Computed values

Q: What does r2SCAN+rVV10 give for a surface F atom (bonded to Hf, and to Al of the adsorbate; 2.2 Å below the adsorbate-free surface's top heavy atom) beside intact adsorbed AlCl3 on a-HfO2 with F coverage of 6.7 nm⁻² (at a coverage of 0.84/nm²) (remark: one small patch, and a learned potential made the glass; the surface is metastable, as it has a lower form)?
A: The bond length F-Hf is 2.24 Å and the bond length F-Al (to the adsorbate) is 1.74 Å.

Q: What does r2SCAN+rVV10 give for a gain peak (mostly the rock of CH3 bonded to N) in the infrared difference spectrum (after less before, reacting groups only, field normal to the surface, 20 cm-1 line width) of the step Zr-O-H* + Hf(NMe2)4 → Zr-O-Hf(NMe2)3* + HNMe2 (earlier: ZrCl4 binds at O-H and loses Cl as HCl, then H2O replaces the grafted group's Cl with OH, releasing HCl (three times)) on α-cristobalite SiO2(101) with 4.9 single silanols per nm² (1.6 nm² cell) (remark: such values missed their lab check in r2SCAN+rVV10; the product may have lower forms)?
A: The harmonic wavenumber is 1281 cm-1.

Task: estimate the RPBE//r2SCAN+rVV10 result for the etch step (*N)2(*NH)SiH + HF(g) + HF(g) → (*N)2SiHF···*NH2 + HF(g) (HF adding across the Si-N back bond (to *NH), with a second HF as the proton's relay) on β-Si3N4(0001) with 6.0 Si-H and 6.0 NH per 100 Å² (1.50 nm² surface cell) (remark: not checked against measurements).
Answer: co-adsorption energy of both molecules before reaction (negative if bound) -0.53 eV, reaction energy (from the separated reactants to the separated products) 0.42 eV, reaction energy (from the separated reactants to the adsorbed products, before desorption) 0.18 eV and desorption energy of the gaseous product 0.24 eV

Task: estimate the harmonic transition-state theory on RPBE//rev-vdW-DF2 result for the dissociation of adsorbed H2 into 2 H adatoms on Ir(211) with CH2CHCH2 preadsorbed at 1.8 nm⁻² (surface cell area 1.09 nm²) (remark: the saddle is mainly another motion than the bond's breaking).
Answer: log10 of the backward rate constant in s⁻¹ (300 °C, per site at unit coverages) 0.4 and log10 of the reaction probability per collision from the gas (300 °C, if the layer doesn't block it) -4.3

Q: What does DFT-r2SCAN give for an O atom (bonded to 3 Ga; 3.12 Å from the defect) at an O vacancy (charge 0; the missing O was bonded to 1 In and 3 Ga; nearest metals Ga at 1.5 Å, Ga at 2.0 Å, Ga at 2.4 Å, In at 2.5 Å and Ga at 3.2 Å) in amorphous In-Ga-Zn-O (In:Ga:Zn = 1:4:1) (remark: not checked against measurements; a learned potential made the glass; with the core hole its sign may differ)?
A: The initial-state O 1s binding-energy shift (relative to its element's mean in the defect-free film) is -0.02 eV and the initial-state O 1s binding-energy shift (relative to the same atom without the defect) is 0.07 eV.

Q: What does optB88-vdW//rev-vdW-DF2 give for the dissociation of SiH2I2* into SiH2I* and I* on the Si-terminated (112) surface of tetragonal WSi2 precovered with 14.5 Si/nm² (surface cell area 1.24 nm²) (remark: the same calculation in rev-vdW-DF2 missed its lab check on clean surfaces' barriers; an adsorbed state may be short-lived; the barrier may be far too high, as the path may not begin at the reactant's lowest pose; the search may have missed a lower arrangement of the layer)?
A: The reverse activation barrier from the separately adsorbed products is 1.66 eV.

Task: estimate the DFT-r2SCAN result for an In atom (bonded to 6 O; 2.63 Å from the defect) at interstitial H (charge -1; as a hydroxyl; nearest metals Zn at 2.6 Å, Zn at 2.6 Å, In at 2.6 Å, In at 2.8 Å and In at 2.8 Å) in amorphous In-Ga-Zn-O (In:Ga:Zn = 2:1:3) (remark: such values missed their lab check, which had only other elements; a learned potential made the glass; it may ionize in a larger cell; metals trap two of the electrons, and in HSE06 such forms are almost never as stable as charge +1; includes a lasting rearrangement of the glass).
Answer: quadrupole coupling C_Q of ¹¹⁵In 147 MHz and field-gradient asymmetry η 0.14

Task: estimate the r2SCAN+rVV10 result for the reaction SiH2(g) + H* → SiH3* (insertion in a surface bond) at a surface N atom on GaN (000-1) face covered with adsorbed hydrogen (H on 3 of every 4 surface atoms, 1.05 nm² slab cell) (remark: a structure isn't fully relaxed).
Answer: zero-point correction to the transition-state energy (relative to the separated reactants) -0.04 eV, zero-point correction to the adsorption energy before reaction 0.13 eV and zero-point correction to the reaction energy (from the separated reactants to the product) 0.09 eV

Q: What does HSE06 on r2SCAN+rVV10 geometries give for antipolar orthorhombic (Pbca) HfO2 with Sc on 9.38% of the cation sites and P on 9.38% of the cation sites (stress-free, one quasi-random Hf26Sc3P3O64 cell) (remark: not checked against measurements)?
A: The energy relative to the polar Pca21 phase is 15.5 meV per formula unit.

Q: What does r2SCAN on HSE06 geometries give for the Ge_Si-F_C complex in 4H-carborundum (4H polytype, charge 0, spin 1/2, on the hexagonal site of Si and the quasi-cubic site of C, about C1 symmetry, nucleus: C with 4 Si at 1.83 to 1.89 Å, 1.83 Å from the atom with the most spin)?
A: The net spin on the atom (in its Voronoi cell) is 0.030 electrons.

Task: estimate the PBE0-D3(BJ)/SMD//B3LYP-D4 result for Si-Si bond cleavage in Si(SiH3)(OH)2-SiH3 (a cluster model of silicon) by F⁻ in aqueous solution (6 additional explicit H₂O, etchant at 1 mol L⁻¹, associative reaction path) (remark: this method missed its lab check).
Answer: Gibbs energy of the reactant complex relative to the separated reactants (25 °C) -2.0 kJ/mol, Gibbs energy of the first transition state relative to the separated reactants (Si-F forms, 25 °C) 38.8 kJ/mol, Gibbs energy of the first intermediate relative to the separated reactants (adduct, 25 °C) 21.2 kJ/mol, Gibbs energy of the second transition state relative to the separated reactants (Si-Si breaks, 25 °C) 39.2 kJ/mol, Gibbs energy of the second intermediate relative to the separated reactants (with the bond broken and a new group on the center, 25 °C) 20.4 kJ/mol and Gibbs energy of the third transition state relative to the separated reactants (H transfer, 25 °C) 16.5 kJ/mol

Q: What does PBE0-D3(BJ)//ωB97X-D3(BJ) give for gaseous MoCl3(NCMe)2⁻ (quintet, in loosely held pieces, anion of: bis(acetonitrile)trichloromolybdenum) (remark: a ground state's spin is unsure)?
A: The electronic energy of the triplet relative to the quintet is 0.04 eV.

Task: estimate the ωB97M-V//r2SCAN+rVV10 result for the reaction O-H* + Zr(NMe2)4 → O-Zr(NMe2)3* + HNMe2 (first ligand exchange) on chlorinated α-Al2O3(0001), with 5.1 terminal Cl and 5.1 bridging OH per nm² (1.37 nm² cell) (remark: not checked against measurements).
Answer: adsorption energy before reaction (negative if bound) -1.48 eV, reaction energy (from the separated reactants to the separated products, at the best site found) -1.25 eV and reaction energy (from the separated reactants to the adsorbed products, before desorption) 0.66 eV

Task: estimate the r2SCAN+rVV10 result for an isolated W adatom on Pt(100) (remark: a lower site may have been missed).
Answer: distance to the nearest Pt atom (at the easiest hop's saddle) 2.30 Å, height above the clean surface's outermost atom (at the easiest hop's saddle) 1.67 Å, Bader charge (at the easiest hop's saddle) 0.95 e and magnitude of its Hirshfeld spin moment (at the easiest hop's saddle) 1.71 μB

Q: What does DFT-r2SCAN give for interstitial fluorine in amorphous Ga2O3 (site where it relaxes to a fluoride ion in charge state -1, F coordinated to two Ga atoms at 1.89 and 1.97 Å, E_F at the CBM, relative to ½F2) (remark: a learned potential made the glass; not checked against measurements; one site in one model)?
A: The formation energy (charge -1) is -3.88 eV.

Task: estimate the DFT-r2SCAN result for an O atom (bonded to 2 Ga and 1 Zn; 2.70 Å from the defect) at interstitial H (charge -1; as a hydroxyl; nearest metals Zn at 2.5 Å, Ga at 2.5 Å, Ga at 2.6 Å, Ga at 2.6 Å and Ga at 2.8 Å) in amorphous Ga-Zn oxide (Ga:Zn = 5:1) (remark: not checked against measurements; a learned potential made the glass; metals trap two of the electrons; without the cell's charged background, about 0.2 eV higher per unit of positive charge; with the core hole its sign may differ).
Answer: initial-state O 1s binding-energy shift (relative to its element's mean in the defect-free film) -0.21 eV and initial-state O 1s binding-energy shift (relative to the same atom without the defect) -0.26 eV